Simulation summary

We ran r2SCAN+U on MnGdGe<sub>2</sub>O<sub>7</sub> (Cmme) and found that its elastic constant (C44) is 98.9 GPa, its elastic constant (C55) is 73.3 GPa and its elastic constant (C66) is 64.4 GPa.
When BiRhY (F-43m) is calculated with DFT-r2SCAN, the formation energy is -0.8 eV per atom.
We ran r2SCAN+rVV10 on La<sub>4</sub>Te<sub>2</sub>S<sub>3</sub> (Cmce) and found that its electrons per atom (filled shells, La 5d) is 2.0, its electrons per atom (filled shells, La 4f) is 0.2, its band centre from the Fermi level (filled shells, La 4f) is -2.84 eV, its electrons per atom (filled shells, Te 5s) is 1.7, its band centre from the Fermi level (filled shells, Te 5s) is -11.80 eV and its electrons per atom (filled shells, Te 5p) is 4.4.
We ran DFT-r2SCAN on Ba8AlSn2 (C2/m) and found that its states at the Fermi level is 0.29 per eV per atom.
We ran r2SCAN+rVV10 on RbEu2I5 (P21/c) and found that its magnetisation is 0.52 T.
We ran DFT-r2SCAN on BaTe<sub>3</sub>O<sub>8</sub> (C2/c) and found that its energy above hull is 17 meV/atom, its cohesive energy is 4.14 eV/atom, its density is 5.64 g/cm³ and its formation energy with spin-orbit coupling is -1.492 eV/atom.
When GdKS<sub>2</sub> (R-3m) is calculated with r2SCAN+rVV10, the elastic constant (C11) is 99.1 GPa, the elastic constant (C12) is 26.4 GPa, the elastic constant (C13) is 26.8 GPa, the elastic constant (C33) is 74.9 GPa, the elastic constant (C44) is 30.5 GPa and the elastic constant (C14) is 10.6 GPa.
We ran r2SCAN+rVV10 shifted to the HSE06 gap on Pa<sub>2</sub>MnTl<sub>2</sub>S<sub>6</sub> (C2/m) and found that its refractive index at long wavelengths is 2.47, its electronic permittivity is 6.08, its refractive index at 589 nm is 2.67, its birefringence at long wavelengths is 0.085, its birefringence at 589 nm is 0.373 and its onset of direct absorption at 1 per μm is 1.79 eV.